Calculated properties

amorphous mixed oxide of indium, gallium and zinc in the atomic proportions 1:2:1, O atom (bonded to 1 In and 2 Ga at 1.85 to 2.18 Å), pristine, quenched model 6 by HSE06 on r2SCAN geometries (remark: such values missed their lab check; a learned potential made the glass) => oxygen-17 quadrupolar coupling C_Q 5.91 MHz
H-terminated InN(0001), reaction Al(CH3)3(g) + H* → Al(CH3)2* + CH4(g) (exchange with a surface group; the molecule's C atom bonds to the surface group's H atom, and the rest of the molecule stays on the surface) at a surface In atom, θ_H = 0.75 ML, cell area 1.30 nm² by RPBE//r2SCAN+rVV10 (remark: not checked against measurements; a carrier lies partly on the slab's underside; the product isn't quite the equation's) => reaction energy from separated reactants to adsorbed products, before desorption -0.71 eV
I atom adsorbed on the Pt(111) surface by r2SCAN+rVV10//rev-vdW-DF2 (remark: the same calculation in rev-vdW-DF2 missed its lab check on binding energies) => free energy of adsorption with harmonic vibrational contributions at 200 °C and 10 Pa -2.23 eV, free energy of adsorption with harmonic vibrational contributions at 300 °C and 10 Pa -2.02 eV, free energy of adsorption with harmonic vibrational contributions at 400 °C and 10 Pa -1.81 eV
gaseous Ti(OMe)3(SMe), name: (methanethiolato)trimethoxotitanium by binary-encounter-Bethe (BEB) theory on G0W0 levels//ωB97X-D3(BJ) (remark: not checked against measurements) => k_iz (Maxwellian, T_e = 2 eV) 8.6e-16 m³/s, k_iz (Maxwellian, T_e = 3 eV) 6.2e-15 m³/s, k_iz (Maxwellian, T_e = 5 eV) 3.7e-14 m³/s, k_iz (Maxwellian, T_e = 10 eV) 1.8e-13 m³/s
amorphous-phase Hf2Si2O5N2, reaction Si-O + NH3 → Si-NH2 + H-O of one molecule with one Si-O bond, for a typical Si–O bond of 1.65 Å, with 2 O and 2 N neighbors on the attacked Si and 1 Si and 2 Hf on the leaving O, whose other bonds make angles of 85° and 133° with this bond by PBE0-D3(BJ) on r2SCAN+rVV10 geometries (remark: not checked against measurements; a learned potential made the glass; other bonds change too; the search is unsure in glasses with a metal; includes a lasting rearrangement of the glass) => energy of the pre-reaction complex relative to the gas-phase molecule and the bare glass 0.83 eV
amorphous In-Ga-Zn oxide (In:Ga:Zn = 4:1:1), O atom (bonded to 3 In and 1 Zn; 3.40 Å from the defect) at an O vacancy with one H 3.5 Å away (charge -1; as H on metal; the missing O was bonded to 2 In and 1 Ga; the metals nearest to the vacant site are In at 1.7 Å, In at 1.8 Å, In at 2.1 Å, In at 3.0 Å and In at 3.6 Å) by LAK on r2SCAN geometries (remark: such values missed their lab check; a learned potential made the glass; it may ionize in a larger cell; metals trap two of the electrons, and in HSE06 such forms are almost never as stable as charge +1) => oxygen-17 quadrupolar coupling C_Q 1.10 MHz
reaction Hf(CH3)2Cp2(g) + 1/3 Si3H8(g) → HfSi(s) + 2 CpH(g) + 1/2 C2H4(g) + 1/3 H2(g) + CH4(g) by r2SCAN+rVV10//rev-vdW-DF2 (remark: this method missed its lab check, putting depositions too far uphill) => electronic contribution to the reaction energy 0.62 eV, thermodynamic driving force as ΔG of reaction at 200 °C, each gas at 1 bar -0.89 eV, thermodynamic driving force as ΔG of reaction at 300 °C, each gas at 1 bar -1.21 eV, thermodynamic driving force as ΔG of reaction at 400 °C, each gas at 1 bar -1.52 eV
baddeleyite (zirconium oxide), oxygen-hafnium pair (O_i–Hf_Zr), charge +1, spin 1/2, about C1 symmetry, nucleus: Zr with 8 O at 2.07 to 2.58 Å, 2.58 Å from the atom with the most spin by DD-PBE0 on HSE06 geometries (remark: this charge is never the stable one; the isotropic part is numerically unsure by about 3 MHz; the isotropic part lacks core polarization) => a_iso(⁹¹Zr) 3.08 MHz